Within PBEsol ΔSCF on r²SCAN+rVV10 geometries, an N atom (bonded to 2 C and Hf, and to Si of the surface; one of 2 alike) of intact adsorbed Hf(NEtMe)4 on bare Si(100) in the p(2×2) buckled-dimer reconstruction (adsorbed at an areal density of 0.42/nm²) (remark: not checked against measurements) is found to have a N 1s CLS (reference: N bound to 2 C and 1 Hf in gas-phase TEMAHf) of 1.33 eV. An N atom (in C6H18N3Si; bonded to 2 C and Si; N-C 1.45 Å, N-Si 1.72 Å) of reacted SiH(NMe2)3 (split into C6H18N3Si (on Si) and H (on Ni)) on clean NiSi(010) surface (indexed in Pnma with b as the shortest axis) (adsorbed at an areal density of 0.89/nm²) was studied in PBEsol ΔSCF on r²SCAN+rVV10 geometries (remark: not checked against measurements; the thin slab distorts; the surface is metastable, as it has a lower form; other products may be lower; the hole is probably overscreened in this small cell), where its N 1s CLS (ref.: N bonded to 2 C and Si in SiH(NMe2)3 gas, WF of adsorbate-free surface added) equals 0.12 eV. An N atom (bonded to 1 Si at 1.80 Å and 3 Ga at 2.00 to 2.02 Å; 3.3 Å from the defect's centre; 0.5 Å into the Al0.25Ga0.75N from the interface at the N face (000-1) of Al0.25Ga0.75N) at an N dangling bond (backed by two Al and one Ga) with O in place of the N (charge 0; 1.0 Å into the Al0.25Ga0.75N from the interface at the N face (000-1) of Al0.25Ga0.75N) in a stack of SiO2/Al0.25Ga0.75N system (polar Al0.25Ga0.75N orientations) was studied in HSE06 ΔSCF (remark: atoms' shifts narrowly missed their lab check; one small model of the interface), where its N 1s CLS vs. the mean BE in the defect-free Al0.25Ga0.75N interior equals 1.03 eV. An N atom (bonded to 1 N at 1.61 Å and 3 Si at 1.74 to 1.99 Å; 1.6 Å from the defect's centre; 4.7 Å into the amorphous Si3N4 from the interface at the Ga face (0001) of GaN) at an N dangling bond (backed by two Si) (charge +1; 3.6 Å into the amorphous Si3N4 from the interface at the Ga face (0001) of GaN) in a stack of Si3N4 on the polar faces of GaN was studied in PBEsol ΔSCF on HSE06 geometries (remark: atoms' shifts narrowly missed their lab check; one small model of the interface; includes this model's interface dipole), where its N 1s CLS vs. the mean BE in the defect-free GaN interior equals 2.64 eV, its N 1s core-level shift in the initial-state approximation, relative to the average for atoms inside the GaN in the absence of the defect equals 2.49 eV and its core-hole screening term in the nitrogen 1s photoemission shift from the mean line inside the GaN before the defect is introduced equals 0.15 eV. An N atom (in C2H7InNO; bonded to 2 C and In, and to Zn of the surface) of the adsorbed product of the step O-In(NMe2)2* + H2O → O-In(NMe2)(OH)* + HNMe2 (earlier: In(NMe2)3 monomer binds at O-H and loses NMe2 as HNMe2) on hydroxyl-covered wurtzite-type ZnO(0001) bearing 5.6 bridge-bonded OH groups per square nanometer (adsorbed at an areal density of 0.92/nm²) was studied in HSE06 ΔSCF on r²SCAN+rVV10 geometries (remark: not checked against measurements; the slab has an unscreened polarization field; the product may have lower forms), where its core-level N 1s binding-energy shift (relative to N bonded to 2 C and In in gaseous In(NMe2)3) equals -1.62 eV. An N atom (bonded to 1 H at 1.01 Å and 2 Si at 1.70 Å; 3.1 Å from the defect's centre; 4.2 Å into the amorphous Si3N4 from the interface) at a Si dangling bond (backed by three N) with added Br (charge 0; 2.6 Å into the amorphous Si3N4 from the interface) in a stack of SiO2-covered Si3N4 was studied in PBEsol ΔSCF on HSE06 geometries (remark: atoms' shifts narrowly missed their lab check; one small model of the interface), where its N 1s core-level shift relative to the same atom in the defect-free structure equals -0.40 eV, its N 1s binding-energy shift excluding final-state screening, vs. the same atom with no defect equals -0.31 eV and its final-state (screening) contribution to the N 1s binding energy shift relative to the same atom in the defect-free structure equals -0.09 eV. The N_i–S_C complex in 4H-SiC (4H polytype, charge +1, on the C site with 4 Si at 1.88 to 1.90 Å, atom: N with 1 C at 1.43 Å and 2 Si at 1.64 to 1.90 Å, part of the defect) was studied in PBEsol ΔSCF on r²SCAN geometries (remark: such values missed their lab check), where its ΔE_B(N 1s) relative to N_C (q = +1) equals -1.96 eV. Within r²SCAN ΔSCF, Os_Ga in wurtzite GaN (space group P63mc) (charge +1, atom: N with 1 Os at 1.96 Å and 3 Ga at 1.98 to 1.99 Å, 2.0 Å from the defect) (remark: such values missed their lab check) is found to have a N 1s core-level shift relative to the perfect crystal of 0.91 eV, a N 1s BE shift due to initial-state effects, relative to the perfect lattice of 1.18 eV and a final-state contribution to the N 1s core-level shift relative to the perfect crystal of -0.27 eV. An N atom (bonded to 1 H at 1.01 Å and 2 Si at 1.72 to 1.74 Å; bonded to the added H; 4.5 Å into the amorphous Si3N4 from the interface) at interstitial H (charge +1; 4.2 Å into the amorphous Si3N4 from the interface) in a stack of Si3N4 on Si(001) was studied in r²SCAN ΔSCF on HSE06 geometries (remark: atoms' shifts narrowly missed their lab check; one small model of the interface), where its N 1s core-level shift relative to the same atom in the defect-free structure equals 0.63 eV. Within r²SCAN ΔSCF on r²SCAN+rVV10 geometries, an N atom (in C4H12N2Sb; bonded to 2 C and Sb; accepting an H bond from O; one of 2 alike) of the adsorbed product of the step O-H* + Sb(NMe2)3 → O-Sb(NMe2)2* + HNMe2 on hydroxyl-terminated α-Al2O3(0001) at a bridging OH coverage of 15.3 nm⁻² (adsorbed at an areal density of 0.73/nm²) (remark: not checked against measurements; the product may have lower forms; less sure, as electrons probably drifted into a level that the hole pulls down) is found to have a core-level N 1s binding-energy shift (relative to N bonded to 2 C and Sb in gaseous Sb(NMe2)3) of -0.76 eV and a final-state (screening) part of the N 1s shift (relative to N bonded to 2 C and Sb in gaseous Sb(NMe2)3) of -0.72 eV. Within r²SCAN ΔSCF on r²SCAN+rVV10 geometries, an N atom (bonded to 2 H, and to 2 Cu of the surface) of intact adsorbed NH2 on uncovered (100) face of copper (adsorbed at an areal density of 0.99/nm²) (remark: not checked against measurements) is found to have a work-function-corrected N 1s binding energy shift vs. N with 3 bonded H neighbours in NH3 vapour (Φ of the adsorbate-free surface added) of -3.38 eV, a nitrogen 1s chemical shift (initial-state part, relative to nitrogen bonded to 3 H in NH3 vapour, after adding the work function of the surface without adsorbates) of 0.99 eV and a final-state (FS) term of the N 1s CLS (ref. N bound to 3 H in NH3 gas, adsorbate-free surface WF added) of -4.37 eV. A vacancy of B next to interstitial H in h-BN (space group P63/mmc) (at the measured lattice, charge -2, atom: N with 2 B at 1.38 Å, 1.5 Å from the defect) was studied in HSE06 ΔSCF on r²SCAN geometries (remark: such values missed their lab check), where its N 1s core-level shift relative to the perfect crystal equals -4.52 eV. Within r²SCAN ΔSCF on r²SCAN+rVV10 geometries, an N atom (in C4H13N2Si; bonded to 2 C and Si) of the adsorbed product of the step SiH(NMe2)3 → SiH(NMe2)2* + NMe2* on bare Ge(100) in the p(2×2) buckled-dimer reconstruction (adsorbed at an areal density of 0.78/nm²) (remark: not checked against measurements; the product may have lower forms) is found to have a N 1s binding energy shift with respect to N bound to 2 C and one Si in gaseous tris(dimethylamino)silane of 0.24 eV, a N 1s XPS binding energy shift due to initial-state effects, relative to N attached to 2 C and Si in 3DMAS vapor of 1.81 eV and a ΔE_FS, final-state part of the N 1s CLS referenced to N bound to 2 C and Si in gaseous HSi(NMe2)3 of -1.57 eV. Within r²SCAN ΔSCF on r²SCAN+rVV10 geometries, an N atom (bonded to C and W) of intact adsorbed W(NtBu)2(NMe2)2 on clean C54 TiSi2(001) surface (adsorbed at an areal density of 0.64/nm²) (remark: not checked against measurements; the thin slab distorts; the surface is metastable, as it has a lower form; partly dissociated, with a bond stretched by over 18%; a bond of the surface opens) is found to have a core-level N 1s binding-energy shift (relative to N bonded to C and W in gaseous W(NtBu)2(NMe2)2, after adding the adsorbate-free surface's work function) of -1.75 eV, an initial-state part of the N 1s shift (relative to N bonded to C and W in gaseous W(NtBu)2(NMe2)2, after adding the adsorbate-free surface's work function) of 0.44 eV and a final-state (screening) part of the N 1s shift (relative to N bonded to C and W in gaseous W(NtBu)2(NMe2)2, after adding the adsorbate-free surface's work function) of -2.19 eV. Within HSE06 ΔSCF on r²SCAN+rVV10 geometries, an N atom (bonded to 2 C and Ta) of intact adsorbed Ta(NtBu)(NEt2)3 on β-Si3N4 (0001) surface without adsorbates (adsorbed at an areal density of 0.67/nm²) (remark: not checked against measurements; the surface is metastable, as it has a lower form) is found to have a core-level N 1s binding-energy shift relative to N bonded to 2 C and Ta in gaseous Ta(NtBu)(NEt2)3 of 1.38 eV. Within HSE06 ΔSCF, an N atom (bonded to 3 Si at 1.70 to 1.77 Å; 2.5 Å from the defect's centre; 0.4 Å into the amorphous Si4O5N2 from the interface) at an O vacancy with added NH (charge 0; 0.2 Å into the amorphous Si4O5N2 from the interface) in a stack of Si4O5N2-covered Si(001) (remark: atoms' shifts narrowly missed their lab check; one small model of the interface) is found to have a ΔBE(N 1s) vs. the interior mean of defect-free amorphous Si4O5N2 of -0.65 eV. Within HSE06 ΔSCF on r²SCAN+rVV10 geometries, an N atom (bonded to 2 H and N, and to Hf of the surface; donating an H bond to O) of intact adsorbed N2H4 on hydroxylated (001) surface of monoclinic HfO2 with 7.6 bridging OH groups per nm² (adsorbed at an areal density of 0.95/nm²) (remark: not checked against measurements) is found to have a N 1s core-level shift with respect to N bound to 2 H and another N in gaseous N2H4 of -0.15 eV. An N atom (bonded to 1 Si at 1.69 Å and 3 Ga at 1.98 to 2.04 Å; bonded to the added Si; 1.5 Å into the GaN from the interface at the Ga face (0001) of GaN) at a Ga dangling bond (backed by three N) with Si in place of the Ga (charge +2; 1.3 Å into the GaN from the interface at the Ga face (0001) of GaN) in a stack of SiO2/GaN system (polar GaN orientations) was studied in PBEsol ΔSCF on HSE06 geometries (remark: atoms' shifts narrowly missed their lab check; one small model of the interface), where its N 1s CLS vs. the mean BE in the defect-free GaN interior equals 1.33 eV, its N 1s core-level shift in the initial-state approximation, relative to the average for atoms inside the GaN in the absence of the defect equals 1.10 eV and its core-hole screening term in the nitrogen 1s photoemission shift from the mean line inside the GaN before the defect is introduced equals 0.23 eV. Within r²SCAN ΔSCF on r²SCAN+rVV10 geometries, an N atom (in C4H13N2OTi; bonded to 2 C and Ti) of the adsorbed product of the step O-Ti(NMe2)3* + H2O → O-Ti(NMe2)2(OH)* + HNMe2 (earlier: Ti(NMe2)4 binds at O-H and loses NMe2 as HNMe2) on amorphous InGaZnO4 with 6.9 OH per nm² (coverage 0.86 per nm²) (remark: not checked against measurements; one small patch, and a learned potential made the glass; the surface is metastable, as it has a lower form; the product may have lower forms) is found to have a N 1s CLS vs. N bonded to 2 C and Ti in gaseous tetrakis(dimethylamido)titanium(IV) of -0.14 eV, an initial-state part of the N 1s shift (relative to N bonded to 2 C and Ti in gaseous Ti(NMe2)4) of 0.75 eV and a final-state (screening) part of the N 1s shift (relative to N bonded to 2 C and Ti in gaseous Ti(NMe2)4) of -0.89 eV. Within PBEsol ΔSCF on r²SCAN geometries, an N atom (bonded to 6 Ti at 2.12 to 2.27 Å; 2.9 Å from the defect's centre; 2.2 Å into the electrode from the electrode's outer plane) at O on N's site (in the electrode's outer plane) in a stack of TiN(001)–amorphous ZrO2–TiN(001) junction with O added at an areal density of 5.2 nm⁻² (remark: atoms' shifts narrowly missed their lab check; one small model of the interface) is found to have a N 1s core-level shift relative to the same atom in the defect-free structure of 0.07 eV, a N 1s binding-energy shift excluding final-state screening, vs. the same atom with no defect of 0.05 eV and a final-state (screening) contribution to the N 1s binding energy shift relative to the same atom in the defect-free structure of 0.02 eV. Within r²SCAN ΔSCF, an N atom (bonded to 4 Ti at 1.95 to 2.04 Å; 2.8 Å from the defect's centre; in the electrode's outer plane) at interstitial O (1.8 Å into the amorphous Ta2O5 from the electrode's outer plane) in a stack of TiN(001)–amorphous Ta2O5–TiN(001) junction with O added at an areal density of 5.2 nm⁻² (remark: atoms' shifts narrowly missed their lab check; one small model of the interface; includes a wider rearrangement of the stack; atoms move off their sites) is found to have a N 1s core-level shift relative to the same atom in the defect-free structure of -0.61 eV. Within HSE06 ΔSCF on r²SCAN+rVV10 geometries, an N atom (in C4H12N2Sn; bonded to 2 C and Sn, and to Al of the surface) of reacted Sn(NMe2)4 (split into C4H12N2Sn (on Al and N), C2H6N (on Al and N) and C2H6N (on Al)) on bare AlN(10-10) (coverage 0.59 per nm²) (remark: not checked against measurements; other products may be lower) is found to have a N 1s core-electron binding energy shift (ΔCEBE) relative to N attached to 2 C and one Sn in gaseous Sn(N(CH3)2)4 of -0.63 eV. An N atom (in C6H16NSi; bonded to 2 C and Si) of reacted SiH3(NiPr2) (split into C6H16ClNSi (with Cl from the slab, with no bond to the surface) and H (on Ge)) on chlorine-passivated Si0.5Ge0.5(100)-2×1 surface (one Cl on each dimer atom) (adsorbed at an areal density of 0.82/nm²) was studied in HSE06 ΔSCF on r²SCAN+rVV10 geometries (remark: not checked against measurements; one random arrangement of the alloy; other products may be lower), where its chemical shift of the nitrogen 1s binding energy relative to nitrogen bound to 2 C and Si in SiH3(NiPr2) vapour equals -0.32 eV. An N atom (bonded to 2 C and Zr) of intact adsorbed Zr(NMe2)4 on bare MgO(100) (coverage 0.71 per nm²) was studied in r²SCAN ΔSCF on r²SCAN+rVV10 geometries (remark: not checked against measurements), where its change in N 1s binding energy from that of N bonded to 2 C and Zr in tetrakis(dimethylamino)zirconium vapour equals -0.94 eV, its initial-state ΔBE of N 1s (reference: N bonded to 2 C and Zr in Zr(NMe2)4 vapor) equals -0.18 eV and its final-state contribution to the N 1s core-level shift vs. N bonded to 2 C and Zr in gas-phase Zr(NMe2)4 equals -0.76 eV.